First-principles data

1. silicon (Si), complex of a substitutional tellurium atom and a substitutional bismuth atom (Te_Si–Bi_Si), charge 0, spin 1/2, about C3v symmetry, nucleus: Si with 4 Si at 2.35 to 2.36 Å, 3.87 Å from the atom with the most spin, mean of 3 alike: r2SCAN on HSE06 geometries (remark: probably depends on the cell's size; the isotropic part lacks core polarization) isotropic ²⁹Si hyperfine coupling a -7.12 MHz, axial ²⁹Si hyperfine coupling b (A∥ = a + 2b) -0.94 MHz
2. 4H-silicon carbide, complex of a substitutional vanadium impurity at the silicon site and a substitutional sulfur impurity at the carbon site, 4H polytype, charge +2, spin 1/2, on the quasi-cubic site of C and the quasi-cubic site of Si, about Cs symmetry, nucleus: Si with 4 C at 1.86 to 1.93 Å, 2.67 Å from the atom with the most spin, mean of 2 alike: r2SCAN on HSE06 geometries (remark: the isotropic part lacks core polarization) isotropic ²⁹Si hyperfine coupling a -30.2 MHz, axial ²⁹Si hyperfine coupling b (A∥ = a + 2b) -1.38 MHz